[r²SCAN] Pt2CdZn (space group P4/mmm): dω/dP of the highest-frequency phonon = 2.5 cm-1/GPa, mode gamma of the highest-energy phonon = 2.06, lowest Grüneisen parameter among modes from 50 cm-1 upward = 2.06, bulk modulus B = 175 GPa